First-principles data

At the DFT-r2SCAN level, CsNaFe4As4 (P4/mmm) shows an E_p,mid/E_p,max of the three principal plasma energies of 1, a solar-weighted absorptance of a planar surface of 64 %, a T_vis (daylight, 10 nm thick film) of 50 %, a −ε_1/ε_2 at 555 nm of 0.00, a reflectance R at λ = 555 nm of 30 % and a reflectance difference between polarizations at 555 nm of 4 points.
According to DFT-r2SCAN, TiRu7O16 (Immm) has an E_p,mid/E_p,max of the three principal plasma energies of 0.96, a solar-weighted absorptance of a planar surface of 62 %, a T_vis (daylight, 10 nm thick film) of 54 %, a −ε_1/ε_2 at 633 nm of 0.00, a reflectance R at λ = 633 nm of 40 % and a reflectance difference between polarizations at 633 nm of 10 points.
At the DFT-r2SCAN level, BaAl3 (P63/mmc) shows an E_p,mid/E_p,max of the three principal plasma energies of 0.37, a solar-weighted absorptance of a planar surface of 44 %, a T_vis (daylight, 10 nm thick film) of 26 %, a −ε_1/ε_2 at 350 nm of 0.40, a reflectance R at λ = 350 nm of 57 % and a reflectance difference between polarizations at 350 nm of 15 points.
At the DFT-r2SCAN level, Al2Zr5N8 (P-3m1) shows an E_p,mid/E_p,max of the three principal plasma energies of 1, a solar-weighted absorptance of a planar surface of 60 %, a T_vis (daylight, 200 nm thick film) of 5 %, a −ε_1/ε_2 at 555 nm of 0.00, a reflectance R at λ = 555 nm of 30 % and a reflectance difference between polarizations at 555 nm of 50 points.
According to r2SCAN+rVV10, Ba4Bi3SnO12 (R-3) has an E_p,mid/E_p,max of the three principal plasma energies of 0.99, a solar-weighted absorptance of a planar surface of 77 %, a T_vis (daylight, 200 nm thick film) of 16 %, a −ε_1/ε_2 at 555 nm of 0.00, a reflectance R at λ = 555 nm of 8 % and a reflectance difference between polarizations at 555 nm of 2 points.
According to DFT-r2SCAN, MgCu (Pm-3m) has an E_p,mid/E_p,max of the three principal plasma energies of 1, a solar-weighted absorptance of a planar surface of 18 %, a T_vis (daylight, 10 nm thick film) of 21 %, a −ε_1/ε_2 at 800 nm of 1.25, a reflectance R at λ = 800 nm of 79 % and a reflectance difference between polarizations at 800 nm of 0 points.
According to DFT-r2SCAN, MgTi2N3 (Immm) has an E_p,mid/E_p,max of the three principal plasma energies of 0.91, a solar-weighted absorptance of a planar surface of 58 %, a T_vis (daylight, 10 nm thick film) of 68 %, a −ε_1/ε_2 at 633 nm of 0.00, a reflectance R at λ = 633 nm of 19 % and a reflectance difference between polarizations at 633 nm of 7 points.
According to DFT-r2SCAN, Na5Ge3 (P63/mcm) has an E_p,mid/E_p,max of the three principal plasma energies of 0.32, a solar-weighted absorptance of a planar surface of 49 %, a T_vis (daylight, 10 nm thick film) of 57 %, a −ε_1/ε_2 at 532 nm of 0.00, a reflectance R at λ = 532 nm of 39 % and a reflectance difference between polarizations at 532 nm of 39 points.